Within r²SCAN+rVV10, LaNb2Si2C (P4/mmm, No. 123) (remark: doubtful: it includes the strain energy of another functional's geometry) is found to have a heat of formation of -0.7 eV atom⁻¹.

PbHg2ZnTe4 (R3m, No. 160) was studied in DFT (PBEsol), where its heat of formation equals -0.1 eV atom⁻¹.